DFT results

amorphous In-Zn-O with In:Zn = 1:5, Zn atom (bonded to 5 O at 1.96 to 2.23 Å), defect-free quenched configuration #6 / r2SCAN (remark: such values missed their lab check; a learned potential made the glass; the sign means little, as η is near 1) / quadrupole coupling C_Q of ⁶⁷Zn: -19.8 MHz / field-gradient asymmetry η: 0.94
amorphous Ga-Zn oxide (Ga:Zn = 1:5), Zn atom (neighbours O at 1.94, 1.94, 2.06, 2.14 and 2.35 Å; nearest metal Zn at 2.95 Å; 2.51 Å from the defect) at interstitial H (charge +1; as a hydroxyl; nearest metals Zn at 2.4 Å, Zn at 2.4 Å, Zn at 2.5 Å, Zn at 2.6 Å and Zn at 2.8 Å) / LAK on r2SCAN geometries (remark: such values missed their lab check; a learned potential made the glass; includes a lasting rearrangement of the glass) / quadrupole coupling C_Q of ⁶⁷Zn: -25.6 MHz / field-gradient asymmetry η: 0.20
amorphous Ga-Zn oxide (Ga:Zn = 1:1), Zn atom (bonded to 4 O; 2.41 Å from the defect) at interstitial H (charge -1; as a hydroxyl; nearest metals Zn at 2.4 Å, Zn at 2.4 Å, Zn at 2.5 Å, Zn at 2.6 Å and Ga at 2.7 Å) / HSE06 on r2SCAN geometries (remark: such values missed their lab check; a learned potential made the glass; metals trap two of the electrons; includes a lasting rearrangement of the glass; the sign means little, as η is near 1) / quadrupole coupling C_Q of ⁶⁷Zn: 15.7 MHz
amorphous oxide with a metal composition of In:Ga:Zn = 1:2:1, Zn atom (bonded to 4 O; 2.76 Å from the defect) at an O vacancy holding one H (charge +1; as H on metal; the missing O was bonded to 1 In and 2 Ga; nearest metals Ga at 1.8 Å, In at 2.3 Å, Zn at 2.8 Å, Zn at 2.8 Å and Zn at 3.1 Å) / HSE06 on r2SCAN geometries (remark: such values missed their lab check; a learned potential made the glass) / quadrupole coupling C_Q of ⁶⁷Zn: -16.5 MHz
amorphous In-Zn-O with In:Zn = 1:3, Zn atom (bonded to 5 O; to 4 O without the defect; 2.73 Å from the defect) at an O vacancy (charge +2; the missing O was bonded to 1 In and 3 Zn; nearest metals Zn at 2.3 Å, In at 2.3 Å, Zn at 2.6 Å, Zn at 2.7 Å and Zn at 2.7 Å) / HSE06 on r2SCAN geometries (remark: such values missed their lab check; a learned potential made the glass) / quadrupole coupling C_Q of ⁶⁷Zn: 25.6 MHz
amorphous oxide with a metal composition of In:Ga:Zn = 3:2:1, Zn atom (bonded to 3 O; to 4 O without the defect; 2.54 Å from the defect) at an O vacancy holding one H (charge +1; as H on metal; the missing O was bonded to 1 Ga and 3 Zn; nearest metals Ga at 1.8 Å, Zn at 2.1 Å, Zn at 2.4 Å, Zn at 2.5 Å and In at 3.2 Å) / r2SCAN (remark: such values missed their lab check; a learned potential made the glass) / quadrupole coupling C_Q of ⁶⁷Zn: 57.8 MHz / field-gradient asymmetry η: 0.25
amorphous Ga-Zn-O with Ga:Zn = 5:1, Zn atom (bonded to 4 O at 1.97 to 2.09 Å), defect-free quenched configuration #8 / HSE06 on r2SCAN geometries (remark: such values missed their lab check; a learned potential made the glass) / quadrupole coupling C_Q of ⁶⁷Zn: 23.3 MHz
amorphous In-Zn oxide (In:Zn = 1:2), Zn atom (bonded to 4 O at 1.91 to 2.00 Å), defect-free, quenched sample 3 / HSE06 on r2SCAN geometries (remark: such values missed their lab check; a learned potential made the glass) / quadrupole coupling C_Q of ⁶⁷Zn: -17.6 MHz
amorphous In-Zn oxide (In:Zn = 2:1), Zn atom (bonded to 4 O at 1.96 to 2.03 Å), defect-free, quenched sample 8 / r2SCAN (remark: such values missed their lab check; a learned potential made the glass) / quadrupole coupling C_Q of ⁶⁷Zn: 11.9 MHz / field-gradient asymmetry η: 0.56
amorphous oxide with a metal composition of In:Ga:Zn = 2:1:3, Zn atom (bonded to 4 O; 3.62 Å from the defect) at interstitial H (charge +1; as a hydroxyl; nearest metals Zn at 2.6 Å, Ga at 2.8 Å, In at 2.8 Å, In at 2.8 Å and Ga at 2.9 Å) / LAK on r2SCAN geometries (remark: such values missed their lab check; a learned potential made the glass; includes a lasting rearrangement of the glass) / quadrupole coupling C_Q of ⁶⁷Zn: -28.7 MHz
amorphous InGaZnO4 (cooled at 270 K/ps), Zn atom (bonded to 4 O; 2.54 Å from the defect) at interstitial H (charge +1; as a hydroxyl; nearest metals Ga at 2.4 Å, Zn at 2.5 Å, Ga at 3.2 Å, Ga at 3.3 Å and In at 3.4 Å) / LAK on r2SCAN geometries (remark: such values missed their lab check; a learned potential made the glass) / quadrupole coupling C_Q of ⁶⁷Zn: -23.3 MHz
amorphous Ga-Zn-O with Ga:Zn = 1:2, Zn atom (bonded to 4 O at 1.93 to 2.13 Å), defect-free quenched configuration #4 / r2SCAN (remark: such values missed their lab check; a learned potential made the glass) / quadrupole coupling C_Q of ⁶⁷Zn: 16.8 MHz / field-gradient asymmetry η: 0.67
amorphous In-Ga-Zn oxide (In:Ga:Zn = 1:1:2), Zn atom (bonded to 3 O and 1 H; to 4 O without the defect; 1.89 Å from the defect) at an O vacancy with one H 3.4 Å away (charge -1; as H on metal; the missing O was bonded to 1 Ga and 3 Zn; the metals nearest to the vacant site are Zn at 1.5 Å, Ga at 1.6 Å, Zn at 2.8 Å, Zn at 3.3 Å and Zn at 3.4 Å) / r2SCAN (remark: such values missed their lab check; a learned potential made the glass; metals trap two of the electrons, and in HSE06 such forms are almost never as stable as charge +1) / quadrupole coupling C_Q of ⁶⁷Zn: 29.3 MHz / field-gradient asymmetry η: 0.25
amorphous In-Zn-O with In:Zn = 5:1, Zn atom (neighbours O at 1.93, 2.02 and 2.08 Å; H at 1.73 Å; nearest metal In at 3.09 Å; 1.73 Å from the defect) at an O vacancy holding one H (charge +1; as H on metal; the missing O was bonded to 2 In and 2 Zn; nearest metals Zn at 1.9 Å, In at 2.2 Å, In at 2.3 Å, Zn at 2.7 Å and In at 3.8 Å) / LAK on r2SCAN geometries (remark: such values missed their lab check; a learned potential made the glass) / quadrupole coupling C_Q of ⁶⁷Zn: -12.9 MHz / field-gradient asymmetry η: 0.17
amorphous In-Ga-Zn oxide (In:Ga:Zn = 1:4:1), Zn atom (bonded to 4 O; to 5 O without the defect; 2.21 Å from the defect) at an O vacancy (charge 0; the missing O was bonded to 2 Ga and 1 Zn; nearest metals Ga at 1.5 Å, Ga at 1.6 Å, Zn at 2.2 Å, Zn at 3.6 Å and Zn at 3.6 Å) / r2SCAN (remark: such values missed their lab check; a learned potential made the glass) / quadrupole coupling C_Q of ⁶⁷Zn: 21.1 MHz / field-gradient asymmetry η: 0.34
amorphous oxide with a metal composition of In:Ga:Zn = 1:3:6, Zn atom (bonded to 4 O; 3.31 Å from the defect) at interstitial H (charge -1; as H on metal; nearest metals Zn at 1.6 Å, Zn at 1.9 Å, Zn at 2.7 Å, Ga at 2.9 Å and Zn at 3.3 Å) / LAK on r2SCAN geometries (remark: such values missed their lab check; a learned potential made the glass; usually not the lowest form at this charge; includes a lasting rearrangement of the glass) / quadrupole coupling C_Q of ⁶⁷Zn: 42.1 MHz
amorphous In-Ga-Zn oxide (In:Ga:Zn = 2:1:1), Zn atom (bonded to 4 O; to 5 O without the defect; 2.63 Å from the defect) at an O vacancy with one H 2.3 Å away (charge -1; as H on metal; the missing O was bonded to 1 In, 1 Ga and 1 Zn; the metals nearest to the vacant site are Ga at 1.6 Å, In at 1.8 Å, Zn at 2.6 Å, Zn at 2.9 Å and Ga at 3.4 Å) / HSE06 on r2SCAN geometries (remark: such values missed their lab check; a learned potential made the glass; metals trap two of the electrons, and in HSE06 such forms are almost never as stable as charge +1) / quadrupole coupling C_Q of ⁶⁷Zn: 33.1 MHz
amorphous In-Ga-Zn oxide (In:Ga:Zn = 1:1:4), Zn atom (bonded to 3 O and 1 H; to 4 O without the defect; 1.74 Å from the defect) at an O vacancy holding one H (charge -1; as H on metal; the missing O was bonded to 1 In and 3 Zn; nearest metals Zn at 1.7 Å, Zn at 1.9 Å, Zn at 2.0 Å, In at 2.4 Å and Zn at 3.6 Å) / r2SCAN (remark: such values missed their lab check; a learned potential made the glass; it may ionize in a larger cell; metals trap two of the electrons, and in HSE06 such forms are almost never as stable as charge +1; includes a lasting rearrangement of the glass) / quadrupole coupling C_Q of ⁶⁷Zn: -24.2 MHz / field-gradient asymmetry η: 0.64
amorphous oxide with a metal composition of In:Ga:Zn = 5:1:3, Zn atom (neighbours O at 2.03, 2.06, 2.08 and 2.13 Å; H at 1.68 Å; nearest metal In at 2.88 Å; 1.68 Å from the defect) at interstitial H (charge -1; as H on metal; nearest metals Zn at 1.7 Å, In at 1.9 Å, In at 2.7 Å, In at 3.3 Å and Ga at 3.3 Å) / LAK on r2SCAN geometries (remark: such values missed their lab check; a learned potential made the glass; usually not the lowest form at this charge) / quadrupole coupling C_Q of ⁶⁷Zn: 16.6 MHz / field-gradient asymmetry η: 0.58
amorphous oxide with a metal composition of In:Ga:Zn = 2:1:2, Zn atom (bonded to 4 O; 3.80 Å from the defect) at an O vacancy (charge +2; the missing O was bonded to 2 In and 1 Zn; nearest metals In at 1.7 Å, In at 2.4 Å, Zn at 2.8 Å, Ga at 3.1 Å and Zn at 3.5 Å) / HSE06 on r2SCAN geometries (remark: such values missed their lab check; a learned potential made the glass) / quadrupole coupling C_Q of ⁶⁷Zn: -17.8 MHz
amorphous oxide with a metal composition of In:Ga:Zn = 3:1:1, Zn atom (bonded to 3 O and 1 H; to 4 O without the defect; 1.69 Å from the defect) at an O vacancy with one H 2.2 Å away (charge -1; as H on metal; the missing O was bonded to 2 In and 1 Zn; the metals nearest to the vacant site are In at 1.6 Å, Zn at 1.7 Å, In at 2.4 Å, Ga at 3.3 Å and In at 3.5 Å) / LAK on r2SCAN geometries (remark: such values missed their lab check; a learned potential made the glass; it may ionize in a larger cell; metals trap two of the electrons, and in HSE06 such forms are almost never as stable as charge +1; the sign means little, as η is near 1) / quadrupole coupling C_Q of ⁶⁷Zn: -9.3 MHz
amorphous Ga-Zn-O with Ga:Zn = 2:1, Zn atom (bonded to 4 O; 2.42 Å from the defect) at interstitial H (charge +1; as a hydroxyl; nearest metals Zn at 2.4 Å, Ga at 2.5 Å, Ga at 2.8 Å, Ga at 2.8 Å and Ga at 2.9 Å) / r2SCAN (remark: such values missed their lab check; a learned potential made the glass; includes a lasting rearrangement of the glass) / quadrupole coupling C_Q of ⁶⁷Zn: -25.7 MHz / field-gradient asymmetry η: 0.59
amorphous oxide with a metal composition of In:Ga:Zn = 2:3:1, Zn atom (bonded to 5 O at 2.03 to 2.14 Å), defect-free quenched configuration #7 / r2SCAN (remark: such values missed their lab check; a learned potential made the glass) / quadrupole coupling C_Q of ⁶⁷Zn: 9.6 MHz / field-gradient asymmetry η: 0.86